DFT results

| Compound | Case | Functional | Remark | Result |
|---|---|---|---|---|
| amorphous SiO2 surface model (OH coverage = 4.1 nm⁻²) | band of the scissor of CH2 bonded to C and Si (one mode per cell) at the reacting site after the step O-H* + O-Si(nPr)Cl2* → (O)2Si(nPr)Cl* + HCl (earlier: Si(nPr)Cl3 binds at O-H and loses Cl as HCl), 1.5 nm² cell | rev-vdW-DF2 | not checked against measurements; one small patch, and a learned potential made the glass; the product may have lower forms | IR intensity per cell with the field normal to the surface 3.9 km/mol |
| Ge(100)-(2×1), with one I on each dimer atom | etch step (*Ge)2(*GeI)GeI + H2O(g) → (*Ge)2GeI(OH) + *GeHI (H2O breaking the Ge-Ge dimer bond), 1.28 nm² cell | HSE06-D3(BJ)//r²SCAN+rVV10 with a ωB97M-V cluster correction | not checked against measurements | E_ads before reaction (negative = bound) -0.20 eV; E(product) − E(separated reactants) 1.13 eV |